DFT results

| crystal | space group | case | functional | ⁶⁹Ga quadrupole coupling constant [MHz] | η | integrated spin magnetization in the atom's Voronoi volume [electrons] | PAW-sphere s spin population of the atom [electrons] | N<sub>p</sub>↑ − N<sub>p</sub>↓ in the atom's PAW sphere [electrons] | d-orbital spin population in the atom's PAW sphere [electrons] |
|---|---|---|---|---|---|---|---|---|---|
| wurtzite GaN | P6<sub>3</sub>mc, #186 | As replacing N paired with Fe replacing Ga, charge -1, spin 2, about C1 symmetry, nucleus: Ga with 4 N at 1.90 to 1.96 Å, 3.26 Å from the atom with the most spin | HSE06 | -14.5 | 0.43 | 0.006 | 0.002 | 0.002 | 0.002 |